reactant complex of the gas-phase abstraction SiH(N(CH3)2)3 + Cl → SiH(N(CH2)(CH3))(N(CH3)2)2 + HCl, 2S+1 = 2 by ωB97M-V//ωB97X-D3(BJ) (remark: not checked against measurements) → H − H(separated reactants) at 298 K -85.7 kJ mol⁻¹